hexagonal GdTaB₄(101̄2) slab [P6/mmm, No. 191] by DFT-r2SCAN -> specific surface energy 2.45 J m-2
monoclinic AlNbO4 [C2/m], temperature: 300, mass of: Al, mass: 114.8 by Boltzmann equation in the hybrid HSE06, with Al's mass set to 114.8 -> HSE06 Boltzmann-transport mean phonon thermal conductivity at 300 K with mass substitution on one element 13.73 W/m-K, largest principal value of the HSE06 BTE lattice thermal conductivity tensor at 300 K after mass substitution on one element 16.07 W/m-K, lattice thermal conductivity along the least conductive direction at 300 K (BTE, HSE06, atomic mass of one element changed) 11.73 W/m-K, phonon thermal conductivity anisotropy (highest/lowest direction) at 300 K from the Boltzmann equation in HSE06, with mass substitution on one element 1.37, mean lattice thermal conductivity κl at 300 K from HSE06 Boltzmann transport, with all elements monoisotopic and one assigned a different mass 13.74 W/m-K, HSE06-BTE average phonon linewidth normalized by frequency at 300 K with mass substitution on one element 1.40 %
tetragonal Al₂SiS [I4̄2d, No. 122] by DFT-r2SCAN -> phonon thermal conductivity κph in the direction where it is highest, from the Boltzmann equation with r2SCAN at 300 K 24.14 W/m-K
monoclinic tritin tetraoxide [P2₁/c, No. 14] by TASK -> calculated offset of the lowest direct gap above the band gap from the TASK meta-GGA 0.07 eV
cubic LiNi₂Si(210) slab [Fm3̄m, No. 225], spin-restricted by DFT-r2SCAN -> specific surface energy 1.77 J m-2
tetragonal TbScTe(100) slab [P4/nmm, No. 129] by DFT-PBEsol -> vacuum work function 3.32 eV
orthorhombic NaEu₂S₃ [Immm, No. 71] by DFT-r2SCAN -> total magnetic moment per atom 2.17 μB per atom
cubic Zn₄Se₃S [P4̄3m, No. 215], temperature: 300 by Boltzmann equation in the hybrid HSE06 -> HSE06 lattice thermal conductivity κ_lat at 300 K, averaged over x, y and z 15.9 W/m-K, lattice thermal conductivity along the least conductive direction at 300 K (BTE, HSE06) 15.90 W/m-K, κph anisotropy ratio (max/min, 300 K, HSE06-BTE) 1.00, average phonon broadening relative to mode frequency at 300 K from the BTE with the HSE06 hybrid functional 1.30 %, off-diagonal share of the lattice thermal conductivity at 300 K in an HSE06 BTE calculation 2.00 %
orthorhombic NaNd(CO₃)₂(010) slab [Pmc2₁, No. 26] by r2SCAN+rVV10 -> specific surface energy 1.00 J m-2
triclinic BaFe(SO₄)₂ [P1̄, No. 2] by Boltzmann equation in r2SCAN+U -> wave-like tunneling fraction of the lattice thermal conductivity at 300 K from the Boltzmann transport equation with r2SCAN+U 18.82 %, r2SCAN+U average phonon linewidth-to-frequency ratio at 300 K 4.1 %
CuGeAsS [Pca21] by r2SCAN+rVV10 (remark: without LO-TO splitting) -> highest Γ-point phonon frequency 387 cm⁻¹
orthorhombic AgInSeS [I2₁2₁2₁, No. 24] by DFT-HSE06 -> hole Fermi surface complexity factor (HSE06) 1.1, HSE06 hole effective mass along the lightest direction 0.47 m₀, HSE06 hole effective mass along the heaviest direction 0.93 m₀, smallest HSE06-calculated vertical energy distance from the hole band to the next band near the VB edge 0.06 eV, assured hole Fermi surface complexity factor (HSE06) 1.1, assured HSE06 hole DOS effective mass 0.76 m₀
monoclinic Na₂MnO₃ [C2/m, No. 12] by r2SCAN+U -> shear modulus μ 77 GPa, Young's modulus 189 GPa
tetragonal CsN3 [I4/mcm], (102) surface by DFT-r2SCAN -> specific surface energy 0.16 J m-2
titanite (calcium titanosilicate) [C2/c, No. 15] by PBE0 -> calculated direct gap Eg^dir 5.60 eV, theoretical density 3.54 g cm⁻³, ΔE vs. competing phases -17 meV/atom; vs lab value: density 3.5 g/cm³ (titanite)
cubic Na₂Pd₆B [Fm3̄m, No. 225] by Meep, on r2SCAN -> polarization extinction ratio (PER) of the wire grid at 365 nm 18.8 dB, wire-grid polarizer transmittance at 365 nm 63 %